DFT results

| crystal | symmetry | theory | remark | net magnetization [Bohr magnetons per atom] |
|---|---|---|---|---|
| Dy₄Te₃S₄ | C2/m, monoclinic | r²SCAN | 4f moments left out | 0.00 |
| VGaB₂ | P3m1, trigonal | r²SCAN | - | 0.00 |
| hexagonal LaBr₃ | - | r2SCAN+rVV10 | - | 0.00 |
| Sc₂Ti₃CH₂ | R-3m, rhombohedral | GGA-PBEsol | - | 0.00 |
| NaVSi₂O₆ pyroxene | - | r2SCAN+U | - | 0.00 |
| Sr2MnNF5 | C2/m | r2SCAN+U | - | 0.00 |
| Mn7VO12 | C2/c | r2SCAN+U | the magnetic order is undecided | 1.50 |
| YbMgSi | Pnma, orthorhombic | r²SCAN | - | 0.00 |
| Nb₄Co₂C | Fd-3m, cubic | r²SCAN | - | 0.51 |
| AgV3S6 | P31m | GGA-PBEsol | the magnetic order is undecided | 0.00 |
| Pd3Pb2Te2 | Pmmn | r2SCAN+rVV10 | - | 0.00 |
| Ti₂CoGa₈ | P4/mmm, tetragonal | r²SCAN | - | 0.00 |
| Li₂MnFeO₄ | C2/c, monoclinic | r2SCAN+U | - | 0.00 |
| BaFe2O2Se2 | C2/m | r²SCAN | - | 0.00 |
| NaZrAsSe | R3m | HSE | - | 0.00 |
| RbSn₂F₅ | P2₁/m, monoclinic | r2SCAN+rVV10 | - | 0.00 |
| Mg3(BO3)I3 | P21 | GGA-PBE | - | 0.00 |
| CsLiZnSe₂ | I-4m2, tetragonal | r²SCAN | - | 0.00 |
| ZnWO4 | P2/c | GGA-PBE | - | 0.00 |
| Na2NiP | P4/nmm | r²SCAN | - | 0.00 |
| (POCl₃)(P₄O₉) | Cm, monoclinic | r2SCAN+D4 | - | 0.00 |
| Ba₆Fe₃Ge₅Te₅ | R-3m, rhombohedral | GGA-PBE | - | 0.30 |
| SrRu₂O₆ | P-31m, trigonal | HSE | - | 0.00 |
| tetragonal CsAuI₃ | - | GGA-PBE | - | 0.00 |
| Sr₃AlN₃ | P6₃/m, hexagonal | HSE | - | 0.00 |
| KTl₂Ag₃S₃ | R-3c, rhombohedral | r2SCAN+rVV10 | - | 0.00 |
| CaYRh | Pnma, orthorhombic | r²SCAN | - | 0.00 |
| NaAlSi | P4/nmm | r2SCAN+rVV10 | - | 0.00 |
| CdAs4 | P21/c | r²SCAN | - | 0.00 |
| delafossite-type CuNbN₂ | - | HSE | - | 0.00 |
| Nd2CoCrO6 | P21/c | r²SCAN | 4f moments left out | 0.30 |
| PaAsTe | P4/nmm, tetragonal | r2SCAN+rVV10 | the magnetic order is undecided | 0.00 |